| Formula | Space group | Functional | per-atom electron population of the occupied C(2p) states | Carbon 2p band centre (filled states only, valence band top at zero) [eV] | per-atom electron population of the occupied H(1s) states | Hydrogen 1s band centre (filled states only, valence band top at zero) [eV] | per-atom electron population of the occupied N(2p) states | Nitrogen 2p band centre (filled states only, valence band top at zero) [eV] |
|---|---|---|---|---|---|---|---|---|
| triclinic C14H15N5S2 | P-1 | r²SCAN+rVV10 | 2.7 | -5.21 | 0.6 | -6.14 | 3.4 | -4.90 |